Computed values

When a (101)-oriented surface of AgCuIn2Se4 (No. 82) (Cu termination above Se and Ag, from the bulk band edges) is calculated with HSE06 hybrid DFT, the electron affinity χ is 4.96 eV. When a (110)-oriented surface of MgCd7Te8 (No. 216) (MgCd3Te4 termination above Cd4Te4, from the bulk band edges) is calculated with HSE06 hybrid DFT, the electron affinity χ is 4.06 eV. We ran r2SCAN+rVV10 on a (001)-oriented surface of AgCuCdGeSe4 (No. 82) (half a layer of AgCu termination above 2 Se, from the bulk band edges) and found that its electron affinity χ is 4.74 eV. We ran r2SCAN meta-GGA on a (010)-oriented surface of silver thiophosphate (No. 31) (2 S termination above 2 Ag, from the bulk band edges) and found that its electron affinity χ is 4.17 eV.